Formula  Theory  Remark  Separation energy [J/m2]
Σ41 (540)[001] symmetric tilt grain boundary in CsCl-type RhAl  r2SCAN  not checked against measurements; a lower structure may exist  2.91